Calculated properties

We ran LDA on r²SCAN+rVV10 geometries on a free-standing (001) slab of monoclinic (P21/c) ZrO<sub>2</sub> with 6 cation layers (2×1 cell, bare, doped with 2 Y for Zr and 1 O vacancy per 54 Å² cell, dopants in the second cation layer) (remark: the same calculation in r2SCAN+rVV10 missed its lab check; includes a lasting rearrangement of the host; the doped film is only metastable with the dopants in the middle) and found that its segregation energy from the film's middle (negative if favorable) is -0.443 eV per Y.
We ran DFT-PBEsol on the band of the antisymmetric deformation of CH3 bonded to Al (2 modes per cell) at the reacting site after the step AlMe2(OiPr) → AlMe(OiPr)* + Me* on clean Mo(110) (1.1 nm² cell) (remark: not checked against measurements; the product may have lower forms) and found that its infrared intensity (per cell, field normal to the surface) is 0.5 km/mol.
We ran PBEsol ΔSCF on HSE06 geometries on an Al atom (bonded to 5 O at 1.80 to 1.90 Å; bonded to the added O; 2.7 Å into the amorphous Al2O3 from the interface) at interstitial O (charge -2; 2.8 Å into the amorphous Al2O3 from the interface) in a stack of amorphous Al2O3 on amorphous InGa3Zn2O8 (remark: atoms' shifts narrowly missed their lab check; one small model of the interface; includes a wider rearrangement of the stack; the frozen core made Al's shifts 12% off in test molecules) and found that its core-level Al 2p binding-energy shift (relative to the same atom without the defect) is -1.45 eV, its initial-state part of the Al 2p shift (relative to the same atom without the defect) is -1.38 eV and its final-state (screening) part of the Al 2p shift (relative to the same atom without the defect) is -0.07 eV.
When cobalt substituting for hafnium in ordered Hf<sub>0.5</sub>Zr<sub>0.5</sub>O<sub>2</sub> (Pc, monoclinic) (polar orthorhombic phase, Hf and Zr in alternate (001) planes, charge -2, spin 3/2, about C1 symmetry, nucleus: Co with 6 O at 2.08 to 2.28 Å, part of the defect and with the most spin) is calculated with DD-PBE0 on HSE06 geometries, the net spin on the atom (in its Voronoi cell) is 2.752 electrons.
We ran r²SCAN+rVV10 on a surface O atom (bonded to 2 Hf, and to Ga of the adsorbate; 0.7 Å below the adsorbate-free surface's top heavy atom) beside the adsorbed product of the step O-H* + GaEt3 → O-GaEt2* + C2H6 on hydroxylated monoclinic HfO<sub>2</sub>(-111) surface (2.3 terminal OH/nm², 2.3 bridging OH/nm²) (coverage 0.76 per nm²) (remark: the product may have lower forms) and found that its shortest bond length O-Hf is 2.06 Å, its longest bond length O-Hf is 2.08 Å and its bond length O-Ga (to the adsorbate) is 1.91 Å.
When a free-standing (001) film of 6 cation layers cut from polar orthorhombic (Pca21) Hf0.5Zr0.5O2 (polar axis c, Hf and Zr in alternate planes, 1×2 cell, with 2 × (OH⁻ added on the positive face and H⁺ added on the negative face), doped with 2 Ga for Hf and 1 O vacancy per 53 Å² cell, dopants in the outermost cation layer at the polarization's positive face) is calculated with one-shot HSE06 on r²SCAN+rVV10 orbitals and geometries (remark: not checked against measurements; sensitive to the arrangement of H; the k-mesh can miss a band edge), the ionisation energy (polarization's positive face) is 7.52 eV, the ionisation energy (polarization's negative face) is 6.46 eV, the electron affinity (polarization's positive face) is 2.38 eV, the electron affinity (polarization's negative face) is 1.32 eV and the calculated band gap (counting any surface states) is 5.1 eV.
When nickel substituting for lanthanum in hexagonal La<sub>2</sub>O<sub>3</sub> (P-3m1, trigonal) (charge -1, spin 1, about C3v symmetry, nucleus: Ni with 4 O at 2.00 to 2.03 Å, part of the defect and with the most spin) is calculated with DD-PBE0 on HSE06 geometries, the net spin on the atom (in its Voronoi cell) is 1.771 electrons.
We ran r²SCAN with semicore states on an O atom (bonded to 4 Zn at 1.92 to 2.01 Å) in amorphous In-Zn oxide (In:Zn = 1:1) (defect-free, quenched sample 5) (remark: such values missed their lab check; a learned potential made the glass) and found that its quadrupole coupling C_Q of ¹⁷O is -2.71 MHz.
We ran HISS on palladium substituting for titanium in tetragonal SrTiO<sub>3</sub> (net spin 1 μB at charge -1 and 2 μB at charge -2) (remark: depends on the cell's size; may include a distortion of the host itself; this method missed its lab check) and found that its transition level above valence band (-1/-2) is 2.55 eV and its transition level below conduction band (-1/-2) is 1.51 eV.
When the Bi_2 cluster on a 1T-SnS<sub>2</sub> monolayer (unreacted with the surface) is calculated with rev-vdW-DF2 (remark: the same calculation in r2SCAN+rVV10 missed its lab check), the energy of the heaped or upright form less the flat-lying form is 0.50 eV.
When the decomposition of surface-bound SiH(CH<sub>3</sub>)<sub>3</sub> to surface-bound Si(CH<sub>3</sub>)<sub>3</sub> and hydrogen adatom on Pt(111) is calculated with r²SCAN+rVV10//rev-vdW-DF2 (remark: not checked against measurements), the reaction energy (each species adsorbed separately) is -1.80 eV.
When an ordered alloy formed by replacing 1 out of every 8 Ga atoms with Sc in GaN (P6<sub>3</sub>mc, hexagonal) (wurtzite structure, neutral Ga7ScN8 cell of symmetry P3m1, in tension along [0001], other stresses relaxed) is calculated with DFT-PBEsol, the true tensile stress (at 1% tensile strain) is 2.71 GPa, the true tensile stress (at 2.5% tensile strain) is 6.93 GPa, the true tensile stress (at 5% tensile strain) is 13.8 GPa, the true tensile stress (at 7.5% tensile strain) is 20.1 GPa, the true tensile stress (at 10% tensile strain) is 25.5 GPa and the true tensile stress (at 12.5% tensile strain) is 29.0 GPa.